First-principles data

According to transition-state theory on ωB97M-V//r2SCAN+rVV10, the reaction Ru(PhEt)(Et-chd) → Ru(PhEt)* + Et-chd (Ru(PhEt)(Et-chd) = (1-ethyl-1,4-cyclohexadiene)(ethylbenzene)ruthenium) on β-Si3N4(0001) with 6.0 OH and 6.0 NH per nm² (1.50 nm² cell, gas at 10 Pa) (remark: r2SCAN+rVV10 missed its lab check on sticking probabilities; a lower path may exist; from a constrained structure, not a true saddle; the slab has a lower form; with estimated vibrations) has a log10 of the net rate per site in s⁻¹, ignoring competing reactions (150 °C) of -24.1, a log10 of the net rate per site in s⁻¹, ignoring competing reactions (250 °C) of -19.9, a log10 of the net rate per site in s⁻¹, ignoring competing reactions (350 °C) of -17.1 and a log10 of the net rate per site in s⁻¹, ignoring competing reactions (450 °C) of -15.0.
According to r2SCAN+rVV10//rev-vdW-DF2, solid Ti(C10H21N3)(C5H5)2 (C10H21N3 has SMILES CC(C)N=C([N-]C(C)C)[N-]C(C)C) (molecular solid, space group: P21/c, formula units per primitive cell: 4) (remark: the same calculation in rev-vdW-DF2 missed its lab check on differences between like compounds; the crystal's bond lengths may be wrong, to judge by measurements) has a static sublimation energy (no vibrations) of 131.3 kJ/mol and a sublimation enthalpy at 298 K (estimated as the static energy minus 2RT) of 126.4 kJ/mol.
According to detailed balance with unit sticking on rev-vdW-DF2, CO2 adsorbed on Al/Ir-terminated IrAl(110) (remark: this method missed its lab check on binding energies) has a log10 of the desorption rate constant in s⁻¹ (200 °C) of 11.7, a log10 of the desorption rate constant in s⁻¹ (300 °C) of 12.6 and a log10 of the desorption rate constant in s⁻¹ (400 °C) of 13.2.
According to LAK on r2SCAN geometries, a Zn atom (with a share of the trapped electrons; neighbours O at 1.96, 2.03 and 2.26 Å; nearest metal Zn at 2.76 Å; 1.49 Å from the defect) at an O vacancy (charge 0; the missing O was bonded to 2 In and 2 Zn; nearest metals Zn at 1.5 Å, Zn at 1.9 Å, In at 1.9 Å, In at 2.4 Å and Ga at 3.5 Å) in amorphous InGaZnO4 generated with a cooling rate of 270 K/ps (remark: such values missed their lab check; a learned potential made the glass; the sign means little, as η is near 1) has a quadrupole coupling C_Q of ⁶⁷Zn of -17.5 MHz and a field-gradient asymmetry η of 0.91.
According to HSE06 ΔSCF on r2SCAN+rVV10 geometries, a C atom (in C7H6O; bonded to H, O and C, and to Si of the surface) of reacted benzaldehyde (inserted into a surface Si-Si bond) on (2×1)-reconstructed Si(100) surface with each dimer atom capped by one Cl (areal coverage of 0.85 per square nanometer) (remark: not checked against measurements; other products may be lower) has a core-level C 1s binding-energy shift (relative to C bonded to H, O and C in gaseous benzaldehyde) of -2.15 eV.
At the ωB97M-V without VV10//ωB97X-D3(BJ) level, gaseous ZnHF (name: fluorohydridozinc) shows a dipole moment of 2.20 D.
At the scalar-relativistic r2SCAN level, a neutral O atom interacting with a neutral Zr atom in vacuum (pair potential normalized to the Coulomb repulsion of the bare nuclei, lowest electronic state obtained) (remark: not checked against measurements) shows a screening function (0.45 Å apart) of 0.0876, a screening function (0.5 Å apart) of 0.0725, a screening function (0.6 Å apart) of 0.0499 and a screening function (0.7 Å apart) of 0.0331.
At the r2SCAN-D4//ωB97X-D3(BJ) level, the gas-phase dissociation Mo(NtBu)(OH)2 → Mo(OH)2 + NtBu (remark: not checked against measurements; a ground state's spin is unsure) shows a bond dissociation energy at 0 K of 4.64 eV.
At the HSE06 on r2SCAN+rVV10 geometries level, a perovskite SrTiO3/CaTiO3 (111) superlattice (1 and 1 cation planes in turn, stress-free, space group Pmn21) (remark: not checked against measurements) shows a calculated band gap of 3.80 eV.
According to harmonic transition-state theory on r2SCAN+rVV10//rev-vdW-DF2, the reaction ZnBr* + H* → Zn* + HBr* on W(110) (remark: the same calculation in rev-vdW-DF2 missed its lab check on barriers; a lower path, on which other bonds change too, may exist; no saddle, and the path may rise further) has a log10 of the forward rate constant in s⁻¹ (200 °C, per site at unit coverages) of -10.4, a log10 of the forward rate constant in s⁻¹ (300 °C, per site at unit coverages) of -6.0, a log10 of the forward rate constant in s⁻¹ (400 °C, per site at unit coverages) of -3.0 and a log10 of the backward rate constant in s⁻¹ (300 °C, per site at unit coverages) of 12.3.
At the r2SCAN+rVV10 level, t-phase HfO2 (P42/nmc) with 6.25% Gd (cation-site basis) and 1.56% compensating O vacancies (O-site basis) (lattice-matched to the polar phase's (111) plane under -2% biaxial strain, own minimum-energy orientation, cation disorder from a single Hf30Gd2O63 SQS) (remark: this method missed its lab check; the tetragonal cell is distorted, and is tetragonal only on average; linear only in small fields) shows a mean static permittivity (at fixed strain) of 28.1, a static permittivity normal to the film (at fixed strain, with its fourfold axis at about 55° to the film's normal) of 26.6, a lowest principal static permittivity (at fixed strain) of 18.3, a middle principal static permittivity (at fixed strain) of 27.9 and a highest principal static permittivity (at fixed strain) of 38.1.
According to rev-vdW-DF2, nitrogen in-diffusion at the stepped Ir(211) surface (nitrogen coverage 1.4 nm⁻², from the most favorable site on the surface to the most favorable one at most 2.15 Å beneath it) has an overall barrier (without zero-point energy) of 2.39 eV, a zero-point correction to the barrier of -0.01 eV and a rate prefactor (300 °C) of 4.6e+12 s⁻¹.
At the PBE0-D3(BJ)//ωB97X-D3(BJ) level, an intermediate in the gas-phase exchange of ligands between GaF3 and AlH3 to give GaHF2 and AlH2F (singlet state, old and new bonds both present) (remark: not checked against measurements) shows an enthalpy at 298 K relative to the separated reactants of -196.8 kJ/mol.
According to HSE06, interstitial H in non-crystalline In-Ga oxide of metal ratio In:Ga = 1:2 (Fermi level at the conduction band minimum (CBM), statistics over 32 possible electron trap sites) (remark: a learned potential made the glass) has a share of sites whose stable charge is +1 of 100 %.
According to HSE06 on r2SCAN geometries, a Zn atom (neighbours O at 1.93, 1.96, 2.05 and 2.06 Å; H at 1.87 Å; nearest metal Zn at 2.77 Å; 1.87 Å from the defect) at interstitial H (charge 0; as H on metal; nearest metals Zn at 1.6 Å, Zn at 1.9 Å, In at 2.4 Å, Zn at 3.1 Å and Zn at 3.2 Å) in amorphous In-Zn-O with In:Zn = 1:1 (remark: a learned potential made the glass; the structure isn't a minimum in HSE06; the isotropic part lacks core polarization; this form is never the stable one in HSE06) has an isotropic ⁶⁷Zn hyperfine coupling of -36.8 MHz, a principal ⁶⁷Zn hyperfine value (smallest in size) of -28.1 MHz, a principal ⁶⁷Zn hyperfine value (middle in size) of -37.4 MHz and a principal ⁶⁷Zn hyperfine value (largest in size) of -44.8 MHz.
According to RPBE ΔSCF on r2SCAN+rVV10 geometries, an N atom (bonded to 2 C and Si; one of 2 alike) of intact adsorbed SiH(NMe2)3 on bare NiSi(010), in the setting Pnma, whose b is the shortest axis (coverage 0.89 per nm²) (remark: its lab check passed, but had no case like this; the thin slab distorts; the surface is metastable, as it has a lower form; at best metastable, as a reacted form is lower; the hole is probably overscreened in this small cell) has a core-level N 1s binding energy (from the Fermi level, calibrated to one measured line) of 398.85 eV.
According to B2GP-PLYP-D3(BJ)//ωB97X-D3(BJ), gaseous RuF(OH) (name: fluoro(hydroxo)ruthenium) (remark: not checked against measurements) has a vertical ionization energy of 9.82 eV, a vertical electron affinity of 1.65 eV, an adiabatic electron affinity of 1.77 eV and an anion vertical detachment energy of 1.89 eV.
According to ωB97M-V//ωB97X-D3(BJ), the reactant complex of the gas-phase reaction Hf(CH3O)(MeCp)2(CH3) + B(OH)(OSiH3)2 → Hf(OB(OSiH3)2)(MeCp)2(CH3) + CH3OH (singlet; second reactant: a molecular model of boron's hydroxyl; surface modeled: silica) (remark: not checked against measurements) has an enthalpy at 298 K relative to the separated reactants of -43.2 kJ/mol.
At the HSE06 on r2SCAN geometries level, an O atom (bonded to 1 In, 1 Ga and 2 Zn; 3.24 Å from the defect) at an O vacancy (charge 0; the missing O was bonded to 1 In, 1 Ga and 1 Zn; nearest metals In at 1.4 Å, Zn at 1.9 Å, Zn at 2.7 Å, Ga at 3.1 Å and In at 3.4 Å) in amorphous oxide with a metal composition of In:Ga:Zn = 4:2:3 (remark: such values missed their lab check; a learned potential made the glass) shows a quadrupole coupling C_Q of ¹⁷O of 1.23 MHz.
At the LAK on r2SCAN geometries level, an In atom (bonded to 5 O; 3.44 Å from the defect) at an O vacancy holding two H (charge 0; as two H on metals; the missing O was bonded to 1 In and 2 Ga; nearest metals Ga at 1.9 Å, Ga at 2.0 Å, In at 2.2 Å, In at 3.2 Å and Ga at 3.2 Å) in amorphous In-Ga-O with In:Ga = 1:1 (remark: such values missed their lab check, which had only other elements; a learned potential made the glass) shows a quadrupole coupling C_Q of ¹¹⁵In of -248 MHz.
According to r2SCAN+rVV10 with spin–orbit coupling, O_B in free-standing monolayer h-BN (remark: the same atoms are lower as another defect; such values missed their lab check) has a transition level above valence band (+1/0) of -0.24 eV, a transition level relative to the vacuum level (+1/0) of -6.28 eV, a transition level above valence band (0/-1) of 3.06 eV and a transition level relative to the vacuum level (0/-1) of -2.98 eV.
At the a collision-limit estimate on ωB97M-V//PBE0-D3(BJ) level, the gas-phase reaction MoCp(allyl)(CO)2 → Mo(allyl)(CO)2 + Cp (remark: not checked against measurements; a ground state's spin is unsure) shows a log10 of an upper bound on the high-pressure rate constant in s⁻¹ (200 °C) of -31.2, a log10 of an upper bound on the high-pressure rate constant in s⁻¹ (300 °C) of -22.0 and a log10 of an upper bound on the high-pressure rate constant in s⁻¹ (400 °C) of -15.6.
According to r2SCAN on HSE06 geometries, an iron-for-silicon substitution (FeSi) in 4H-SiC (P63mc) (4H polytype, charge -2, spin 2, on the hexagonal site of Si, about Cs symmetry, nucleus: C with 3 Si at 1.82 to 1.83 Å and 1 Fe at 2.04 Å, 2.04 Å from the atom with the most spin) (remark: sensitive to the k-mesh; in a test radical the isotropic part was over 25% off the all-electron value) has an isotropic ¹³C hyperfine coupling a of -0.39 MHz and an axial ¹³C hyperfine coupling b (A∥ = a + 2b) of 2.07 MHz.
According to RPBE//r2SCAN+rVV10, the etch reaction NiF2(s) + 2 CH4(g) → Ni(CH3)2(g) + 2 HF(g) of NiF2(s) (P42/mnm) (remark: only r2SCAN+rVV10 has a lab check's verdict; another spin state is close in energy) has an overall reaction energy per atom removed of 3.54 eV.
At the HSE06 on r2SCAN+rVV10 geometries level, Sc-doped wurtzite AlN (41.7% of cations replaced), dopants in full columns along [0001] (stress: 0, cell: Al28Sc20N48, polarization switching: homogeneous, path: via layered hexagonal) shows a calculated band gap (at the transition state) of 2.30 eV.
At the r²SCAN level, the fluorine interstitial (F_{i}) in wurtzite ZnO (most stable configuration on the diffusion path) (remark: a rival form or path lies close; not checked against measurements) shows a relaxation volume (charge -1, Fermi level at the valence band top) of 5.5 Å³ and a relaxation volume (charge -1, Fermi level at the conduction band bottom) of 3.9 Å³.
At the PBEsol ΔSCF on r2SCAN+rVV10 geometries level, a C atom (in C3H9Si; bonded to 3 H and Si; C-Si 1.86 Å; one of 2 alike) of the adsorbed product of the step SiMe3(NMe2) → SiMe3* + NMe2* on pristine bixbyite-type In2O3(111) (areal coverage of 0.56 per square nanometer) (remark: not checked against measurements; the product may have lower forms) shows a core-level C 1s binding-energy shift (relative to C bonded to 3 H and Si in gaseous SiMe3(NMe2)) of -0.64 eV.
At the HSE06 level, a C dangling bond (backed by three Si, a C adatom over a second-layer C) near the interface of SiO2 on the polar faces of 4H-SiC (model 2) (0.4 Å into the amorphous SiO2 from interface 1, the Si face, (0001), of 4H-SiC against SiO2, Fermi level at the VBM of 4H-SiC, against H2 molecules) (remark: one site in one model; not checked against measurements) shows a formation energy from the H-passivated site (charge +1) of -0.11 eV, a formation energy from the H-passivated site (charge 0) of 2.41 eV and a formation energy from the H-passivated site (charge -1) of 5.79 eV.
According to rev-vdW-DF2//r2SCAN+rVV10, the removal of one surface atom as H2O(g) on initially clean rutile TiO2(110) with 1.7 adsorbed HBr molecules per nm² (1.15 nm² supercell) (remark: not checked against measurements; an upper bound; sensitive to the slab's thickness) has a removal energy (at the easiest site found, with any ligands taken from the surface) of 2.85 eV.
According to LAK + Boltzmann transport, palladium-terminated Fe2P-type Pd2Si(11-20) with an atomically flat, uncontaminated surface (cleaved so that the top layer lies 0.69 Å above the next layer, (Si), 1×1 cell) (remark: the same calculation in r2SCAN missed its lab check on pure metals) has a diffuseness 1 - p of electron scattering (share of drift momentum lost, 0 if specular) of 0.266, an added resistivity times thickness per surface of a thick film (averaged over current directions) of 8.60 μΩ cm nm, an added resistivity times thickness per surface of a thick film (current along [0001]) of 5.96 μΩ cm nm, an added resistivity times thickness per surface of a thick film (current along [1-100]) of 11.23 μΩ cm nm, a diffuseness 1 - p of electron scattering (share of drift momentum lost, 0 if specular) (before relaxation) of 0.285 and an added resistivity times thickness per surface of a thick film (if it were fully diffuse) of 32.34 μΩ cm nm.
According to r2SCAN+rVV10//rev-vdW-DF2, the reaction Ru(acac)3* → Ru(CH3C(O)CHC(CH2)O)(acac)2* + H* on Ru(0001) precovered with 5.0 O per nm² (1.59 nm² cell, acac: acetylacetonate) (remark: the same calculation in rev-vdW-DF2 missed its lab check on clean surfaces' barriers; any barrier to entering the layer is left out) has an energy of the transition state relative to the gas-phase reactant of -3.26 eV.
At the LAK on r2SCAN geometries level, P-substituted SiGe (F-43m, 3.7% P occupancy on the Si site, 8.7×10²⁰ cm⁻³) (non-SOC calculation, ordered alloy host at its undoped r2SCAN lattice constants, periodic neutral impurity array) (remark: the same calculation in HSE06 missed its lab check) shows a calculated change in the band gap on doping (between the host-like band edges) of 0.003 eV.